Simulation summary

According to r²SCAN+rVV10, a surface Zn atom (bonded to 4 O; 1.3 Å below the adsorbate-free surface's top heavy atom; one of 3 alike) beside the adsorbed product of the step O-ZnEt* + O3 → O-Zn(CH2CH2-OOOH)* (earlier: ZnEt2 binds at O-H and loses Et as C2H6) on hydroxylated wurtzite ZnO(0001) (5.6 bridging OH/nm²) (coverage = 0.92/nm2) (remark: the slab has an unscreened polarization field; the product may have lower forms) has a distance from Zn to its nearest bonded O neighbour of 1.98 angstrom and a largest bond length d(Zn–O) of 2.02 angstrom.
According to r²SCAN+rVV10, a surface Zn atom (bonded to 2 O, and to C of the adsorbate; 1.4 Å below the adsorbate-free surface's top heavy atom) beside the adsorbed product of the step AlMe2* → AlMe* + Me* (earlier: AlMe3 monomer dissociates at its bond to Me) on bare amorphous InGaZnO<sub>4</sub> substrate (coverage = 0.86/nm2) (remark: one small patch, and a learned potential made the glass; the product may have lower forms) has a distance from Zn to its nearest bonded O neighbour of 1.87 angstrom, a largest bond length d(Zn–O) of 1.94 angstrom and a substrate–adsorbate bond distance d(Zn–C) of 2.04 angstrom.